First-principles data

WSSe, isolated sheet, +1.2% biaxial strain in its plane by WC -> energy relative to the unstrained structure 4.198 meV per atom, avg. in-plane σ2D (tension > 0) 1.917 N/m
Ruddlesden–Popper Li2SrNb2O7 in I4/mmm, -1% biaxial strain in the (001) plane by PET-OMat-S (machine-learned potential) -> energy relative to the unstrained structure 2.454 meV per atom, average of the two in-plane principal stresses (tension taken as positive) -3.204 GPa
Sb2Te3, isolated sheet, -1.6% uniaxial strain along a shortest lattice vector by LDA -> energy relative to the unstrained structure 1.609 meV per atom, uniaxial membrane stress (negative in compression) -1.058 N/m
rhombohedral PtCoOSe in R3m, -3.6% biaxial strain in the (10-10) plane, other dimensions held by PET-OMAD-S (machine-learned potential) -> energy relative to the unstrained structure 59.65 meV per atom, average of the two in-plane principal stresses (tension taken as positive) -21.91 GPa
trigonal ordered Ga0.5Al0.5Sb in P3m1, -0.5% biaxial strain in the (10-10) plane by PBEsol -> energy relative to the unstrained structure 0.486 meV per atom, average of the two in-plane principal stresses (tension taken as positive) -0.543 GPa
cubic SrTiO3, -3% biaxial strain in the (111) plane, other dimensions held by PET-OMAD-S (machine-learned potential) -> energy relative to the unstrained structure 30.17 meV per atom, average of the two in-plane principal stresses (tension taken as positive) -14.71 GPa
tetragonal ordered ZrSn0.5Si0.5O4 in I-4m2, +2% biaxial strain in the (001) plane, other dimensions held by CHGNet 0.3.0+D3(BJ) (machine-learned potential) -> energy relative to the unstrained structure 10.98 meV per atom, average of the two in-plane principal stresses (tension taken as positive) 6.854 GPa
MgPb in Pmma, +1.5% biaxial strain in the (001) plane by EAM (force field) (remark: doubtful: it relaxed to a cell whose proportions differ from the given one's by over 8%) -> energy relative to the unstrained structure 2.108 meV per atom, average of the two in-plane principal stresses (tension taken as positive) 0.854 GPa
strontiofluorite (SrF2), -2.25% biaxial strain in the (001) plane, other dimensions held by LDA -> energy relative to the unstrained structure 9.998 meV per atom, average of the two in-plane principal stresses (tension taken as positive) -4.953 GPa
TaO2F in P42/mmc, +1.5% biaxial strain in the (001) plane by PBE -> energy relative to the unstrained structure 9.143 meV per atom, average of the two in-plane principal stresses (tension taken as positive) 6.501 GPa
monoclinic NiFe in C2/m, +1.5% uniaxial strain along [010] by MEAM (force field) -> energy relative to the unstrained structure 1.768 meV per atom, tension-positive uniaxial stress 3.203 GPa
Mn3Cd3O8 in C2/m, +1.5% uniaxial strain along [010] by MACE-MPA-0 (machine-learned potential) -> energy relative to the unstrained structure 0.944 meV per atom, tension-positive uniaxial stress 1.578 GPa
AuBr, isolated sheet, +6% uniaxial strain in its plane, at right angles to a shortest lattice vector, other dimensions held by PET-MAD-S 1.6 (machine-learned potential) -> energy relative to the unstrained structure 5.573 meV per atom, uniaxial membrane stress (negative in compression) 0.572 N/m
ordered W0.5Mo0.5S2, isolated sheet, -0.75% biaxial strain in its plane by GFN1-xTB (tight binding) -> energy relative to the unstrained structure 1.316 meV per atom, avg. in-plane σ2D (tension > 0) -0.951 N/m
trigonal BaSr2MgGe2O8 in P-3m1, -4.5% biaxial strain in the (0001) plane by rigid-ion Morse (force field) -> energy relative to the unstrained structure 38.41 meV per atom, average of the two in-plane principal stresses (tension taken as positive) -10.44 GPa
monoclinic HfZrCN in Pm, -1% uniaxial strain along [010] by PET-OMat-S (machine-learned potential) -> energy relative to the unstrained structure 1.484 meV per atom, tension-positive uniaxial stress -3.881 GPa